We ran r²SCAN+D3(BJ) on monoclinic C2N4O4Se3 (C2/c) and found that its directional harmonic mean hole mass ⟨1/m_h*⟩⁻¹ is 3.991 m0.
We ran PBEsol+D3(BJ) on monoclinic Cd3PbS4 (Pm) and found that its directional harmonic mean hole mass ⟨1/m_h*⟩⁻¹ is 0.845 m0.
We ran SCAN on trigonal Cd6S2SeTe3 (P3m1) and found that its directional harmonic mean hole mass ⟨1/m_h*⟩⁻¹ is 0.205 m0.
When monoclinic Al3As4In3Sb2 (Cm) is calculated with DFT-r2SCAN, the directional harmonic mean hole mass ⟨1/m_h*⟩⁻¹ is 0.177 m0.
When tetragonal BaK2Se4Si (I-42m) is calculated with DFT (LDA), the directional harmonic mean hole mass ⟨1/m_h*⟩⁻¹ is 1.028 m0.
When ZrTeFI (P1) is calculated with r²SCAN+D3(BJ) (remark: doubtful), the directional harmonic mean hole mass ⟨1/m_h*⟩⁻¹ is 0.707 m0.
We ran DFT (LDA) on monoclinic Ag2SSe3SiZn (Cm) (using the Ag2CdSiSSe3 cell parameters) (remark: doubtful: the gap is so narrow that the bands may be inverted) and found that its directional harmonic mean hole mass ⟨1/m_h*⟩⁻¹ is 0.761 m0.
We ran r²SCAN+D3(BJ) on rhombohedral C3I3N3 (R-3c) (under 3 GPa pressure) (remark: doubtful) and found that its directional harmonic mean hole mass ⟨1/m_h*⟩⁻¹ is 1.960 m0.